Computed values

We ran harmonic transition-state theory on RPBE//rev-vdW-DF2 on NH₂* decomposition into NH* and H* on molybdenum (110) precovered with 12.5 NH nm⁻² (1.12 nm² cell) (remark: the barrier may be too high, as the path starts above the reactants' lowest state) and found that its log10 of the rate constant of the forward reaction in s⁻¹ at 200 °C is 2.3, its log10 of the rate constant of the forward reaction in s⁻¹ at 300 °C is 4.2 and its log10 of the rate constant of the forward reaction in s⁻¹ at 400 °C is 5.6.
When the reaction Ru(chd)(CO)3* → Ru(cyclo[CH2CHCHCHCHCH])(CO)3* + H* on Ru(0001) precovered with 10.1 H per nm² (1.59 nm² cell, chd: 1,3-cyclohexadiene) is calculated with harmonic transition-state theory on rev-vdW-DF2 (remark: this method missed its lab check on clean surfaces' barriers; the search may have missed a lower arrangement of the layer; may be too fast, as any rise to the separated fragments isn't counted), the log10 of the rate constant of the forward reaction in s⁻¹ at 200 °C is 6.6, the log10 of the rate constant of the forward reaction in s⁻¹ at 300 °C is 7.9, the log10 of the rate constant of the forward reaction in s⁻¹ at 400 °C is 8.9 and the decadic logarithm of the reactive sticking coefficient at 300 °C in the absence of blocking by the layer is 0.0.
When the reaction Rh(MeCp)(chd)* + O* → Rh(cyclo[C(CH2)CHCHCHCH])(chd)* + OH* on Rh(211) (chd: 1,3-cyclohexadiene) is calculated with harmonic transition-state theory on RPBE//rev-vdW-DF2, the log10(kf/s⁻¹) at 200 °C, per site at unit coverages is 1.4, the log10(kf/s⁻¹) at 300 °C, per site at unit coverages is 3.3 and the log10(kf/s⁻¹) at 400 °C, per site at unit coverages is 4.7.
When the elementary step SiCl₂I* → SiClI* + Cl* on the Ru/Si-terminated (110) surface of RuSi in the CsCl structure type is calculated with harmonic transition-state theory on rev-vdW-DF2 (remark: this method missed its lab check on barriers; the saddle has no imaginary mode on a rigid slab), the log10 of the rate constant of the forward reaction in s⁻¹ at 200 °C is 4.7, the log10 of the rate constant of the forward reaction in s⁻¹ at 300 °C is 6.2, the log10 of the rate constant of the forward reaction in s⁻¹ at 400 °C is 7.2 and the log10 of the backward rate constant in site⁻¹ s⁻¹ at 300 °C and unit coverages is 11.2.